{"formula": "Ga2TeSe", "sg": "P3m1", "xc": "PBE+D3(BJ)", "lowest zone-centre optic mode frequency (negative when imaginary) [cm^-1]": 20.93}
{"formula": "Ga3InAs2P2", "sg": "Pm", "xc": "hybrid DFT (HSE06)", "theoretical largest energy gap near the Fermi level [eV]": 1.379, "theoretical electronic gap between occupied and empty levels [eV]": 1.379}
{"formula": "TaN", "sg": "P63/mmc", "case": "(10-10) surface, 10.0 Å film", "xc": "DFT (PBE)", "remark": "doubtful: it includes the strain energy of another functional's geometry", "γ_surf [J/m2]": 2.36}
{"formula": "niobium(IV) selenide", "case": "P_{Se} in a sheet, +0.5% in-plane biaxial strain, 4.17% P doping", "xc": "DFT (LDA)", "work function φ [eV]": 5.63}